Simulation summary

Compound, Theory, Ga-P bond length (4 nearest P atoms) [Å], Ga–P bond-stretching force constant (4 nearest P neighbours) [eV/Å²]
cubic gallium phosphide, GGA-PBEsol, 2.37, 6.5